DFT results

## Na2Ca6BiSbO12 [R-3, No. 148]
PBE results
formation energy: -2.23 eV/atom

## ScInAl2O6 [R3]
MACE-MPA-0+D3(BJ) (machine-learned potential) results
formation energy: -2.98 eV/atom

## SrCdBiF [P4/nmm, No. 129]
SevenNet-l3i5 (machine-learned potential) results
remark: doubtful: it relaxed to a cell whose proportions differ from the given one's by over 8%
formation energy: -1.71 eV/atom

## CuGaTi2O6 [R3, No. 146]
SevenNet-0 (machine-learned potential) results
formation energy: -2.29 eV/atom

## Sr2MgReSe6 [Fm-3m, No. 225]
r2SCAN results
formation energy: -0.95 eV/atom

## BaSrTi2O6 [P4/mmm, No. 123]
r2SCAN results
remark: doubtful: it includes the strain energy of another functional's geometry
formation energy: -3.45 eV/atom

## AuAg3 [Cmmm, No. 65]
PET-MAD-S 1.6 (machine-learned potential) results
formation energy: -0.04 eV/atom

## Sc7YN8 [Cmmm]
LDA results
formation energy: -2.27 eV/atom

## NbMo [R-3m, No. 166]
PBEsol results
formation energy: 0.27 eV/atom

## LiMo2O4 [Fd-3m, No. 227]
LDA results
remark: doubtful: it includes the strain energy of another functional's geometry
formation energy: -2.12 eV/atom

## AgBiSe2 [P3m1, No. 156]
PBE results
formation energy: -0.16 eV/atom
experiment: AgBiSe2 (P-3m1): formation enthalpy -94.1 kJ/mol (298 K, EMF)

## AgNiPdSn [P3m1, No. 156]
revPBE results
formation energy: 0.18 eV/atom

## ScIn2AlN4 [C2]
r²SCAN+D3(BJ)-ATM results
formation energy: -0.79 eV/atom

## Al2SiO5 [Cmcm, No. 63]
rSCAN results
remark: doubtful: it includes the strain energy of another functional's geometry
formation energy: -3.18 eV/atom
experiment: Al2SiO5 (sillimanite, Pnma): formation enthalpy -2586.1 kJ/mol (298.15 K)

## Zn3Mg3N4 [P2/m, No. 10]
PET-OMat-S (machine-learned potential) results
formation energy: -0.34 eV/atom

## HfVNb2N4 [P2/m, No. 10]
LDA results
formation energy: -1.59 eV/atom